Formula  Symmetry  Theory  Superconducting temperature by isotropic Eliashberg theory in r2SCAN [K]  experiment
Ho6BeS5  C2/m  isotropic Eliashberg theory in r²SCAN  0.0  -
MnP-type palladium monosilicide  -  isotropic Eliashberg theory in r²SCAN  0.1  superconducting temperature 0.93 K (B31)
orthorhombic Sm$_3$Ga$_2$Sn$_3$  Cmcm  isotropic Eliashberg theory in r²SCAN  0.0  -
Dy2Pd2Ga  Immm  isotropic Eliashberg theory in r²SCAN  0.8  -
cubic Nd$_3$Lu  Pm$\bar{3}$m  isotropic Eliashberg theory in r²SCAN  4.0  -
orthorhombic CaY$_2$Pd$_3$Al$_3$  Amm2  isotropic Eliashberg theory in r²SCAN  0.6  -
tetragonal Pd$_2$AgAl  P4/mmm  isotropic Eliashberg theory in r²SCAN  0.0  -
tetragonal La$_2$Te  I4/mmm  isotropic Eliashberg theory in r²SCAN  2.6  -
orthorhombic La$_2$NiSi  Amm2  isotropic Eliashberg theory in r²SCAN  9.0  -
hexagonal BaCu  P6$_3$/mmc  isotropic Eliashberg theory in r²SCAN  0.0  -
orthorhombic Sr$_2$CaSn$_5$  Cmcm  isotropic Eliashberg theory in r²SCAN  0.6  -
orthorhombic Mg$_3$Pt$_5$  Cmmm  isotropic Eliashberg theory in r²SCAN  0.0  -